Simulation summary

HSE predicts that CsTlNpF6 (P312) has a calculated least direct gap of 4.12 eV.
r2SCAN shifted to the HSE06 gap predicts that Sr2BeUS5 (Cmc21, no. 36) has a birefringence at 589 nm of 0.953.
r²SCAN gives La3IrPd2Sn3 (P-62m, no. 189) a quadrupole coupling size (Ir) of 65.4 MHz and a highest NQR line (Ir) of 32.7 MHz.
r²SCAN gives RbY(TeO3)2 (Pnma, no. 62) an electron polaron mass of 6.5 m_e.
r2SCAN with HSE06 band edges predicts that O on N's site in SrSiN2 (P21/c) (site 4e at 0.29 0.09 0.92, in the growth that favours it most) has a formation energy with Fermi level in mid gap of 0.54 eV.
r²SCAN predicts that Ba2AuSi3 (Fmmm, no. 69) has a field gradient Vzz (Au) of 47.3 ×10²¹ V/m², a field gradient's asymmetry (Au) of 0.06, a quadrupole coupling size (Au) of 625 MHz and a highest NQR line (Au) of 313 MHz.
r2SCAN+SOC predicts that V3Ru4Si (R-3m, no. 166) has a magnetic anisotropy constant of 0.20 MJ/m³ and a magnetic anisotropy energy of 0.13 meV per magnetic atom.
r2SCAN shifted to the HSE06 gap gives SrF3 (P21/m, no. 11) a Abbe number of 14.
r²SCAN predicts that LiAg2PbF8 (P1, no. 1) has a calculated least direct gap of 0.28 eV and a calculated band gap with spin-orbit coupling of 0.21 eV.
r²SCAN gives YAuAl2 (Cmcm) a field gradient Vzz (Au) of 10.9 ×10²¹ V/m², a field gradient's asymmetry (Au) of 0.60, a quadrupole coupling size (Au) of 144 MHz and a highest NQR line (Au) of 76.3 MHz.
HSE06+SOC gives holes in CsVO3 (Pbcm) (remark: The holes are so heavy that they may hop rather than move in bands, which the calculation assumes) a Seebeck coefficient at 900 K (doping 1e+18 per cm³) of 886 μV/K, a Seebeck coefficient at 900 K (doping 1e+19 per cm³) of 687 μV/K, a Seebeck coefficient at 900 K (doping 1e+20 per cm³) of 489 μV/K and a Seebeck coefficient at 900 K (doping 1e+21 per cm³) of 289 μV/K.
r²SCAN gives Sr3IrIn3 (C2/m, no. 12) a field gradient Vzz (Ir) of -15.4 ×10²¹ V/m², a field gradient's asymmetry (Ir) of 0.12, a quadrupole coupling size (Ir) of 304 MHz and a highest NQR line (Ir) of 152 MHz.